## monoclinic AuCl2INaRb3 (Pm, #6)
HSE06 results
volume: 38.4 Å³ per atom

## tetragonal Cl5Cs2GeI (I4mm, #107)
PBEsol results
second-order elastic constant C13: 7.84 GPa
second-order elastic constant C33: 13.49 GPa
second-order elastic constant C44: 7.37 GPa
ν_VRH: 0.263
polycrystalline longitudinal sound velocity: 2.259 km/s
transverse wave speed cT in a polycrystalline solid: 1.281 km/s

## monoclinic CdS2Sn (C2/m, #12)
r²SCAN results
remark: without LO-TO splitting
highest phonon wavenumber at q = 0 (without LO–TO splitting): 246 cm⁻¹

## tetragonal AtLa3O4 (P4/mmm, #123)
SG4 results
lowest zone-center optical phonon frequency (negative if imaginary): 38.73 cm⁻¹
⟨ε∞⟩: 5.236
mean long-wavelength refractive index: 2.288
optical anisotropy Δn (ne − no): -0.203

## tetragonal Co3Ir3Ni2Si4 (I-42m, #121)
PBEsol results
volume: 13.0 Å³ per atom

## hexagonal HfS2Te2W (P-6m2, #187)
rVV10 results
second-order elastic constant C44: 9.54 GPa
ν_VRH: 0.276

## tetragonal BCuHgTe4Zn (I-4, #82)
MACE-MPA-0 (machine-learned potential) results
G_VRH: 19.45 GPa
VRH-averaged elastic modulus E: 51.16 GPa
second-order elastic constant C11: 63.59 GPa
second-order elastic constant C12: 38.10 GPa
second-order elastic constant C13: 37.76 GPa
second-order elastic constant C33: 61.14 GPa

## rhombohedral BiGaMg2O6 (R3, #146)
HSE06 results
enthalpy of formation: -1.90 eV/atom

## hexagonal GeMg4Pd2Sn (P-6m2, #187)
LDA results
remark: doubtful: it includes the strain energy of another functional's geometry
enthalpy of formation: -0.46 eV/atom

## tetragonal CrFe2Si (I4/mmm, #139)
r²SCAN results
remark: doubtful
volume: 10.7 Å³ per atom

## orthorhombic NiPt2Zn (Cmmm, #65)
HSE12s results
remark: doubtful: the cell isn't fully relaxed
volume: 13.6 Å³ per atom

## orthorhombic gallium sesquitelluride (Ga2Te3) (Imm2, #44)
PET-OMAD-S (machine-learned potential) results
remark: without LO-TO splitting
highest phonon wavenumber at q = 0 (without LO–TO splitting): 223 cm⁻¹